Simulation summary

Crystal & Space group & Case & Theory & Remark & Result & experiment \\
\hline
LN-type zinc metatitanate & - & Sn substitutional on Ti (SnTi), substitution level 1/8 & LDA & - & computed largest eigenvalue gap in the neighborhood of the Fermi level 2.782 eV; computed energy gap between occupied and unoccupied states 2.782 eV & undoped ZnTiO3 (R-3): band gap 3.1 eV \\
CrGe & - & (10-10) film, about 12 Å thick, with Ga for the outermost Ge & HSE06 & - & computed E$_{gap}$ 0.00 eV & - \\
NaScPb2O6 & R3 & neutral O vacancy (site 1 of 2), 30-atom cell, from the pure elements & r2SCAN & - & ΔE$_f$ 2.18 eV & - \\
Y$_8$C$_3$N & R$\bar{3}$m & - & PBEsol & - & N(E) within ~0.4 eV of E$_F$ 0.811 states/eV per atom; Voigt–Reuss–Hill shear modulus 30.80 GPa; VRH Young's modulus 80.36 GPa; c$_{11}$ 153.7 GPa; c$_{12}$ 53.02 GPa; c$_{13}$ 25.13 GPa & - \\
antiperovskite Ca3SnO & Pm-3m & - & HSE06 & - & optical absorption threshold at 10 per micron 0.630 eV; spectral reflectance at 589 nm 33.48 %; real part of the complex refractive index at 589 nm 2.887; extinction coefficient at 589 nm 1.500; real part of the complex refractive index at 193 nm 1.195; extinction coefficient at 193 nm 1.685 & - \\
LiTlPb2O6 & R3 & - & r²SCAN+rVV10 & - & computed largest eigenvalue gap in the neighborhood of the Fermi level 0.455 eV; computed energy gap between occupied and unoccupied states 0.455 eV & - \\
BaSrPdAg3Ga4 & I212121 & - & PET-MAD-S 1.6 (machine-learned potential) & - & Voigt–Reuss–Hill shear modulus 20.79 GPa; VRH Young's modulus 55.92 GPa; highest zone-center phonon frequency of the computed cell 191.8 cm^-1; mixing energy relative to Ba$_2$PdAg$_3$Ga$_4$ and Sr$_2$PdAg$_3$Ga$_4$ in the P$\bar{4}$m2 structure 1.64 meV atom⁻¹; ν$_H$ 0.345; polycrystalline P-wave velocity 3.542 km s⁻¹ & - \\
MoW$_3$ & P4/nmm & - & WC & - & N(E) within ~0.2 eV of E$_F$ 0.490 states/eV per atom & - \\
Hf$_2$SiAsTe$_2$ & - & neutral Hf on the Te site (HfTe) in a sheet, 54-atom simulation cell & HSE06 & doubtful & vacuum work function 4.12 eV & - \\
Pd$_2$ZrSb(10$\bar{1}$0) & P6$_3$/mmc & film 3.8 angstroms in thickness & HSE06 & - & vacuum work function 3.85 eV & - \\
Zr$_3$MgC$_2$ & P6$_3$/mmc & neutral interstitial Zr ($\mathrm{Zr_{i}}$), supercell size: 36 atoms, reference: pure elements & r2SCAN & - & ΔE$_f$ 0.73 eV & - \\
magnesium oxide (MgO) & - & Co substitutional on Mg (CoMg), substitution level 1/27 & HSE06 & doubtful & computed largest eigenvalue gap in the neighborhood of the Fermi level 3.663 eV & undoped MgO (rock-salt, Fm-3m): band gap 7.8 eV (approximate) \\
W$_4$Ta$_3$ & I4/mmm & - & EAM (force field) & - & c$_{44}$ 125.8 GPa; ν$_H$ 0.308; polycrystalline P-wave velocity 4.679 km s⁻¹; polycrystalline shear wave velocity 2.464 km s⁻¹; θ$_D$ from elastic constants 321.4 K & - \\
SnInPd$_4$Ca$_2$ & P$\bar{3}$m1 & - & PBEsol & - & mean atomic volume 20.1 Å3/atom & - \\
GaAlN$_2$(11$\bar{2}$0) & P3m1 & film 4.7 angstroms in thickness & rSCAN & doubtful: it includes the strain energy of another functional's geometry & surface energy 2.31 J m⁻² & - \\
SnMg$_2$SiAs$_4$(100) & I$\bar{4}$ & film 9.0 angstroms in thickness & PBEsol & - & surface energy 0.80 J m⁻² & - \\
CdZnGe$_2$N$_4$ & Pc & - & r2SCAN & - & electron effective mass m* 0.17 m₀ & - \\
ZrTiNb2Si8 & C222 & - & r2SCAN & - & ΔE$_f$ -0.52 eV atom⁻¹ & - \\
GaAlRb$_2$Se$_3$S & P1 & - & r²SCAN-L & - & electron effective mass m* 0.34 m₀ & - \\
Zr$_3$PbSrO$_8$ & Cm & - & r2SCAN & - & computed E$_{gap}$ 3.88 eV & - \\
WTa$_5$C$_6$ & C2/m & Si substitutional on C (SiC) (next to 4 Ta and 2 W), substitution level 1/18 & r2SCAN & doubtful & substitution energy 3.34 eV & - \\
LiSbS & P21/m & (100) surface, 8.8 Å film & r2SCAN & - & computed minimum direct band gap 0.895 eV & - \\
OsBiSe & P21/c & (010) surface, 16.0 Å film & HISS & - & electron affinity χ 4.32 eV & - \\
LaSr$_2$SbO$_6$ & P2$_1$/c & neutral Sb vacancy (VSb), supercell size: 40 atoms, reference: pure elements & r2SCAN & - & ΔE$_f$ 13.44 eV & - \\
InMn$_3$Ti$_5$ & Imm2 & - & PBEsol & - & ΔE$_f$ -0.17 eV atom⁻¹ & - \\
AgCo$_4$Se$_8$ & I$\bar{4}$m2 & neutral interstitial Se ($\mathrm{Se_{i}}$), supercell size: 26 atoms, reference: pure elements & HSE06 & doubtful: it includes the strain energy of another functional's geometry & ΔE$_f$ 0.13 eV & - \\
YTaAl & P4/nmm & (100) surface, 8.1 Å film & HSE06 & - & vacuum work function 3.48 eV & - \\
Pd$_5$Mo & Cmmm & - & MS-B86bl & - & N(E) within ~0.2 eV of E$_F$ 0.834 states/eV per atom & - \\
Sn$_4$Au$_3$Ba$_2$As & P$\bar{4}$m2 & neutral Au on the Sn site (AuSn) (site 1 of 3), supercell size: 30 atoms, reference: pure elements & HSE06 & doubtful: it includes the strain energy of another functional's geometry & ΔE$_f$ 0.61 eV & - \\
AgCs$_3$F$_4$(100) & Immm & film 10.1 angstroms in thickness & r²SCAN+rVV10 & - & electron affinity χ 1.39 eV & - \\
InSnBi & I4mm & (100) surface, 7.2 Å film & HSEsol & - & vacuum work function 3.90 eV & - \\
HfTeSe$_4$ & P2/m & sheet, thickness of 4 layers & r²SCAN+D3(BJ) & - & cleavage energy E$_{cl}$ 0.33 J m⁻² & - \\